DFT results

Ag3NO3Se (R3c), platinum replacing silver, 1/12 substitution by MS-PBEl (remark: doubtful: it includes the strain energy of another functional's geometry) => substitution energy 1.53 eV
AlGa3SeTe5 (Cm), arsenic replacing tellurium (site 2 of 5), 1/15 substitution by SCAN+rVV10 (remark: doubtful: it includes the strain energy of another functional's geometry) => substitution energy 0.59 eV
stannite Cu2CdSiTe4 (I-42m), Ru substituting for Cd, 1 in 4 by PBEsol (remark: doubtful) => substitution energy 2.25 eV
Al2NiSr (R-3m), lead replacing aluminum, 1/16 substitution by r²SCAN+SOC (remark: doubtful: it includes the strain energy of another functional's geometry) => substitution energy 0.22 eV
PdPtZr6 (Pm-3), hafnium replacing zirconium, 1/24 substitution by PBEsol => substitution energy 0.06 eV
orthorhombic RuB2, magnesium replacing ruthenium, 1/8 substitution by HSE06 (remark: doubtful: it includes the strain energy of another functional's geometry) => substitution energy 3.05 eV
Fe3O4 (Amm2), calcium replacing iron (site 1 of 2), 1/18 substitution by r2SCAN => substitution energy -3.81 eV
SnGe2 (I-4m2), aluminum replacing germanium (next to 4 Sn), 1/20 substitution by optPBE-vdW (remark: doubtful: it includes the strain energy of another functional's geometry) => substitution energy 0.23 eV
Hg7Se3Te4 (Cm), Ga substituting for Hg (site 6 of 7), 1 in 21 by PBEsol => substitution energy -0.19 eV
Ti3AlC2 (P63/mmc), Ge substituting for C, 1 in 16 by r2SCAN => substitution energy 4.18 eV
Ni3Si (P63/mmc), iron replacing nickel, 1/18 substitution by PBEsol => substitution energy 0.52 eV
Al4La3Ge2 (C2/m), zinc replacing germanium, 1/6 substitution by r2SCAN => substitution energy 0.90 eV
ScCu2Al (Fm-3m), W substituting for Sc, 1 in 8 by MACE-MPA-0 (machine-learned potential) => substitution energy 2.42 eV
AgHg2BS4 (Pmn21), Tl substituting for Hg, 1 in 8 by r2SCAN => substitution energy 0.45 eV
hexagonal LuH3, calcium replacing lutetium, 1/6 substitution by HSE06 => substitution energy 2.23 eV
Zr3Sb4 (I4/mmm), Sc substituting for Zr (14-fold site), 1 in 15 by HSE06 => substitution energy -0.13 eV
AlGa6P2As5 (Cm), silicon replacing phosphorus (next to 1 Al and 3 Ga), 1/6 substitution by LDA (remark: doubtful: it includes the strain energy of another functional's geometry) => substitution energy 1.68 eV
RbLaTl2I6 (R3), Cd substituting for Tl (site 1 of 2), 1 in 6 by PBEsol => substitution energy 1.26 eV
Cu4PdYb (F-43m), nickel replacing copper, 1/16 substitution by r2SCAN => substitution energy 0.04 eV
SnSbTe3 (P21/m), silicon replacing antimony, 1/8 substitution by PET-OMAD-S (machine-learned potential) (remark: doubtful: it includes the strain energy of another functional's geometry) => substitution energy 0.50 eV
HfCo4Ag (F-43m), Ni substituting for Co, 1 in 16 by PBEsol => substitution energy -0.26 eV
ZrAu2Al (Fm-3m), Ti substituting for Zr, 1 in 8 by PBEsol => substitution energy 0.39 eV
Sc3AlN2 (P63/mmc), As substituting for N, 1 in 16 by r²SCAN+rVV10 (remark: doubtful: it includes the strain energy of another functional's geometry) => substitution energy 4.34 eV
AlMoTiN (P63mc), tungsten replacing molybdenum, 1/8 substitution by optB88-vdW (remark: doubtful: it includes the strain energy of another functional's geometry) => substitution energy 0.41 eV
Sn4IrPd3La2 (C222), nickel replacing palladium (4-fold site), 1/9 substitution by SevenNet-0 (machine-learned potential) => substitution energy 0.40 eV
MnSr3N3 (P63/m), boron replacing nitrogen, 1/12 substitution by r2SCAN => substitution energy 3.03 eV
tetragonal perovskite HfSrO3, titanium replacing hafnium, 1/6 substitution by PBEsol => substitution energy 0.99 eV
TiCr2 (Fd-3m), Sb substituting for Cr, 1 in 16 by PET-OMat-S (machine-learned potential) => substitution energy 0.30 eV
TaLaN2O (Fmm2), silicon replacing nitrogen (6-fold site), 1/16 substitution by HSE06 (remark: doubtful: it includes the strain energy of another functional's geometry) => substitution energy 6.47 eV
PtS (P42/mmc), Rh substituting for Pt, 1 in 16 by r2SCAN => substitution energy 0.48 eV
Ti3Se2 (I4/mmm), tellurium replacing selenium, 1/10 substitution by rVV10 => substitution energy 1.04 eV
LaCu2Sb2 (Cmme), As substituting for Sb (5-fold site), 1 in 12 by PBEsol => substitution energy -0.27 eV